First-principles data

compound; space group; case; theory; remark; result
a-InGaZnO4 with 6.9 OH/nm²; -; "reaction O-H* + O-GaEt2* → (O)2GaEt* + C2H6 (later ligand exchange; following O-H* + GaEt3 → O-GaEt2* + C2H6; the grafted Ga is bonded to two O of the surface), in-plane supercell area 1.16 nm²"; rev-vdW-DF2//r2SCAN+rVV10; "not checked against measurements; one patch of a glass that a learned potential made"; "reaction energy to the separated products -0.07 eV; energy change of reaction up to the adsorbed products 0.88 eV"
1T-HfSe2 monolayer, free-standing, with one top-side Se point vacancy and one Zr atom; -; -; HSE06+rVV10 on r2SCAN+rVV10 geometries; "the same calculation in r2SCAN+rVV10 missed its lab check; may not be converged"; "saddle-point energy for permeation relative to the free atom -3.14 eV; saddle-point energy for permeation through the sheet, relative to an adatom on the pristine sheet 1.62 eV"
4H-SiC; P63mc; S on C's site next to vanadium (V, which isn't a vacancy) on Si's site, 4H polytype, charge +3, on the C site with 4 Si at 1.89 Å and the Si site with 4 C at 1.88 to 1.89 Å, atom: C with 3 Si at 1.89 to 1.92 Å and 1 V at 1.90 Å, 1.9 Å from the defect; PBEsol ΔSCF on r2SCAN geometries; such values missed their lab check; "C 1s binding energy shift with respect to the corresponding site in the pristine bulk 1.14 eV; C 1s XPS chemical shift vs. the mean of all carbon sites in the defect-free crystal 1.12 eV"
the reaction Al(CH3)2* + NiCl2* → Al(CH3)2Cl* + NiCl* on Ni(111); -; -; r2SCAN+rVV10//rev-vdW-DF2; "this method puts whole depositions too far uphill; a bond is so stretched that an adsorbate may be little more than its pieces; a pose with a barely broken bond is lower"; ΔE of reaction with adsorbates at infinite separation 0.24 eV